First-principles data

According to HSE06 on r2SCAN geometries, an O atom (bonded to 5 In; to 4 In without the defect; 3.37 Å from the defect) at interstitial H (charge +1; as a hydroxyl; nearest metals In at 2.6 Å, In at 2.7 Å, In at 3.0 Å, In at 3.1 Å and In at 3.1 Å) in amorphous indium-zinc oxide (2:1 In:Zn) (remark: such values missed their lab check; a learned potential made the glass; includes a lasting rearrangement of the glass) has a quadrupole coupling C_Q of ¹⁷O of 1.24 MHz.
At the RPBE//rev-vdW-DF2 level, the reaction SiH3N(CH3)2* → SiH2N(CH3)2* + H* on Ni/Si-terminated NiSi(111) precovered with 0.6 iPr-dad per nm² (1.54 nm² cell, iPr-dad: 1,4-diisopropyl-1,4-diazabutadiene) (remark: an adsorbed state may be short-lived) shows an activation barrier from the adsorbed reactant of 0.07 eV.
At the optB88-vdW//rev-vdW-DF2 level, the reaction NiCp(NO)* → Ni(cyclo[CCHCHCHCH])(NO)* + H* on Al/Ni-terminated NiAl(110) precovered with 3.0 (Cp) per nm² (periodic surface cell of 1.64 square nanometres) (remark: the same calculation in rev-vdW-DF2 missed its lab check on clean surfaces' barriers; any barrier to entering the layer is left out) shows an energy of the transition state relative to the gas-phase reactant of -0.02 eV.
According to DFT (r2SCAN), an In atom (bonded to 6 O; to 5 O without the defect; 3.95 Å from the defect) at an O vacancy with one H 4.1 Å away (charge +1; as H on metal; the missing O was bonded to 4 In; the metals nearest to the vacant site are In at 2.2 Å, In at 2.3 Å, In at 2.5 Å, In at 2.7 Å and Zn at 2.9 Å) in amorphous indium-zinc oxide (5:1 In:Zn) (remark: not checked against measurements; a learned potential made the glass; without the cell's charged background, about 0.2 eV higher per unit of positive charge; with the core hole its sign may differ) has an initial-state In 1s binding-energy shift (relative to its element's mean in the defect-free film) of 0.15 eV and an initial-state In 1s binding-energy shift (relative to the same atom without the defect) of -0.10 eV.
According to DFT-PBEsol, HfO2 (polar orthorhombic, No. 29) doped with Ba and Mo on 6.25% and 6.25% of the cation sites respectively (zero pressure, single Hf28Ba2Mo2O64 SQS realization, uniform (no nucleation or domain walls) switching via Pbcm with through-plane O displacement past the cations) (remark: not checked against measurements) has a switching barrier of 127.4 meV per formula unit, an energy of the reversed state relative to the start, with the dopants left in place of 4.4 meV per formula unit and a spontaneous polarization (half the charge switched along c) of 70.1 μC/cm².
At the r2SCAN with semicore states level, an O atom (bonded to 2 In and 2 Ga at 2.04 to 2.23 Å) in amorphous In-Ga-Zn oxide (In:Ga:Zn = 3:2:1) (defect-free, quenched sample 7) (remark: such values missed their lab check; a learned potential made the glass) shows a quadrupole coupling C_Q of ¹⁷O of -2.21 MHz.
According to r2SCAN on HSE06 geometries, B on Mg's site next to a vacancy of O in MgO (Fm-3m) (charge 0, spin 1/2, about Cs symmetry, nucleus: O with 1 B at 1.50 Å and 5 Mg at 2.09 to 2.40 Å, 1.5 Å from the atom with the most spin, mean of 2 alike) (remark: in a test radical the isotropic part was over 25% off the all-electron value) has an isotropic ¹⁷O hyperfine coupling a of -22.5 MHz and an axial ¹⁷O hyperfine coupling b (A∥ = a + 2b) of -6.41 MHz.
According to B3LYP-D4/C-PCM, the wet-etch step in which H3PO4 in water breaks the Ga-P bond of the GaP cluster model Ga(OH)2(H2O)-PH2 (4 additional explicit waters, etchant concentration 1 mol/L, via initial coordination of the entering group to the metal) (remark: this method missed its lab check; the metal has fewer neighbors than in many solids, so may react far more easily than its film; the metal may hold too few waters; ωB97M-V's barriers on metals are below measured ones) has a Gibbs energy rise at 25 °C (between the two points that set ωB97M-V's barrier) of 65.3 kJ/mol.
According to HSE06 on r2SCAN geometries, an O atom (bonded to 3 In; 3.68 Å from the defect) at interstitial H (charge +1; as a hydroxyl; nearest metals Zn at 2.5 Å, Zn at 2.5 Å, Zn at 2.7 Å, Zn at 2.7 Å and In at 2.8 Å) in amorphous indium-zinc oxide (1:2 In:Zn) (remark: such values missed their lab check; a learned potential made the glass; the sign means little, as η is near 1) has a quadrupole coupling C_Q of ¹⁷O of -5.79 MHz.
According to r2SCAN with half a core hole, an O atom (neighbours Ga at 1.79 Å (which has 4 O), Zn at 1.89 Å (4 O), Zn at 1.98 Å (4 O)) in amorphous gallium-zinc oxide (2:1 Ga:Zn) (pristine structure from quench run 7, 1 eV line broadening, absolute energy scale set by the measured peak of ZnO) (remark: not checked against measurements; a learned potential made the glass) has a peak cross-section of the O K-edge absorption (1st of 2 peaks) of 1.19 Mb and a peak cross-section of the O K-edge absorption (2nd of 2 peaks) of 0.45 Mb.
At the DFT (r2SCAN) level, Cl replacing Si at the coincidence-lattice interface between Si-terminated NiSi2(111) and Ta-terminated TaN(0001) in the WC structure (Γ = 1/0.88 atoms/nm², 7:12 interface supercell, twisted by 10.9°, TaN lattice strained -1% and -1%) (remark: this method missed its lab check; an idealized interface, with no sites tried inside the TaN; the host has moments that may be an artifact; the conductor would break within itself first) shows a Rice-Wang change in the work of separation per solute atom (negative if embrittling) (solute on the NiSi2 fracture surface) of -1.96 eV and a change in the work of separation per area (solute on the NiSi2 fracture surface) of -0.36 J/m².
According to PBEsol ΔSCF on r2SCAN+rVV10 geometries, an O atom (in C3NiO3; bonded to C) of the adsorbed product of the step Ni(CO)4 → Ni(CO)3* + CO* on bare W(110) (coverage 0.88 per nm²) (remark: not checked against measurements; the product may have lower forms; a charge-transfer final state, so the main line may lie higher) has a core-level O 1s binding-energy shift (relative to O bonded to C in gaseous Ni(CO)4, after adding the adsorbate-free surface's work function) of -2.70 eV.
According to LAK on r2SCAN geometries, the metal atom (of those within 4 Å) whose 1s level changes most at an O vacancy (charge +2) in amorphous indium-zinc oxide (1:5 In:Zn) (remark: such values missed their lab check; a learned potential made the glass; some sites aren't minima in HSE06; some sites include a lasting rearrangement of the glass) has a size of the quadrupole coupling C_Q of ⁶⁷Zn (mean over 24 sites where that is Zn) of 44.7 MHz, a size of the quadrupole coupling C_Q of ⁶⁷Zn (lowest of 24 sites where that is Zn) of 12.2 MHz, a size of the quadrupole coupling C_Q of ⁶⁷Zn (highest of 24 sites where that is Zn) of 59.7 MHz, a scatter (1σ) of the size of the quadrupole coupling C_Q of ⁶⁷Zn (over 24 sites where that is Zn) of 14.7 MHz, a size of the quadrupole coupling C_Q of ⁶⁷Zn (mean over the 16 sites where it's bonded to 3 O) of 53.6 MHz and a size of the quadrupole coupling C_Q of ⁶⁷Zn (mean over the 8 sites where it's bonded to 4 O) of 27.1 MHz.
According to r2SCAN on r2SCAN+rVV10 geometries, reacted MeOH (split into CH3O (on Hf) and H (on O)) on clean amorphous HfO2 surface (adsorbed at an areal density of 0.84/nm²) (remark: one small patch, and a learned potential made the glass; other products may be lower) has a shift of the vacuum level by the adsorbate (relative to the adsorbate-free surface) of -0.31 eV.
According to RPBE-D3(0) on r2SCAN+rVV10 geometries, one fluorine atom on free-standing monolayer hexagonal BN with a four-atom pore made by removing one N and its three neighbours (remark: r2SCAN+rVV10 missed the one such barrier measured; bonds of the sheet break open; partly strain, at r2SCAN+rVV10's lattice constant) has an energy relative to the free atom (at the transition state for passing through) of -2.39 eV, an energy relative to ½ F2 (at the transition state for passing through) of -1.41 eV and an energy relative to an adatom on the pristine sheet (at the transition state for passing through) of -0.59 eV.
According to DFT (r2SCAN), a Zn atom (bonded to 4 O; to 5 O without the defect; 3.39 Å from the defect) at interstitial H (charge -1; as H on metal; nearest metals Ga at 1.7 Å, Zn at 1.8 Å, Ga at 2.7 Å, Ga at 3.1 Å and In at 3.2 Å) in In-Ga-Zn oxide (amorphous, 2:3:1 metal atomic ratio) (remark: such values missed their lab check; a learned potential made the glass; usually not the lowest form at this charge) has a quadrupole coupling C_Q of ⁶⁷Zn of 26.4 MHz and a field-gradient asymmetry η of 0.07.